α-cristobalite SiO2(101) with 4.9 single silanols per nm², reaction O-Si(SiCl3)Cl2* + glycol → O-Si(SiCl3)Cl(OCH2CH2OH)* + HCl (co-reactant's ligand exchange; following O-H* + Si2Cl6 → O-Si(SiCl3)Cl2* + HCl; the grafted Si is bonded to one O of the surface; SiCl3 = trichlorosilyl), 1.63 nm² cell
functional: HSE06-D3(BJ)//r2SCAN+rVV10
remark: not checked against measurements
energy change on reactant adsorption (adsorbed minus separated): -1.00 eV
ΔE_rxn (separated reactants → separated products): -0.29 eV
E(separated products) − E(separated reactants) at the best site found: -0.61 eV
reaction energy ΔEr before product desorption, referenced to the separated reactants: -0.83 eV
desorption energy of the gas-phase product: 0.53 eV

H-covered Si(111), reaction GeH3SiH3(g) + H* → GeH3* + SiH4(g) (exchange with a surface group; the molecule's Ge atom gives one of its own H atoms to the leaving group, and takes the surface's) at a surface Si atom, 1.15 nm² cell
functional: HSE06-D3(BJ)//r2SCAN+rVV10 with a ωB97M-V cluster correction
remark: not checked against measurements
energy change on reactant adsorption (adsorbed minus separated): -0.31 eV
ΔE_rxn (separated reactants → separated products): -0.40 eV
reaction energy ΔEr before product desorption, referenced to the separated reactants: -0.61 eV
desorption energy of the gas-phase product: 0.22 eV

F-terminated α-Al2O3(0001) (10.2 F/nm²), ligand transfer F* + SiHCl(CH3)2 → H* + SiFCl(CH3)2, which hands H to a top Al atom (originally bonded to 2 O and 2 F), 1.37 nm² cell
functional: r2SCAN+rVV10
remark: not checked against measurements; the starting site has a lower form
energy of adsorption before the reaction step (negative if bound): -0.50 eV
ΔE_rxn (separated reactants → separated products): 0.26 eV
ΔE from separated reactants to adsorbed products, prior to desorption: -0.28 eV
product desorption energy: 0.54 eV

β-Si3N4(0001) surface with 6.0 NH2/nm² and 6.0 NH/nm², reaction N-H* + Nb(OEt)5 → N-Nb(OEt)4* + EtOH (first ligand exchange), 1.50 nm² cell
functional: RPBE//r2SCAN+rVV10
remark: not checked against measurements
energy change on reactant adsorption (adsorbed minus separated): 0.88 eV
ΔE_rxn (separated reactants → separated products): 1.04 eV
E(separated products) − E(separated reactants) at the best site found: 0.99 eV
reaction energy ΔEr before product desorption, referenced to the separated reactants: 1.48 eV
desorption energy of the gas-phase product: -0.44 eV